{"compound": "clean Ta(110)", "system": "surface Ta atom (bonded to 10 Ta, and to O and C of the adsorbate; 0.1 Å above the adsorbate-free surface's top heavy atom; one of 5 alike) beside the adsorbed product of the step W(CO)5* → W(CO)4* + CO* (earlier: W(CO)6 dissociates at its bond to CO), adsorption density 0.81 nm⁻²", "method": "r²SCAN+rVV10", "remark": "the product may have lower forms", "shortest Ta-Ta bond distance [Å]": 2.78, "largest bond length d(Ta–Ta) [Å]": 3.39, "distance from surface Ta to the bonded O atom of the adsorbate [Å]": 2.17, "distance from surface Ta to the bonded C atom of the adsorbate [Å]": 2.45}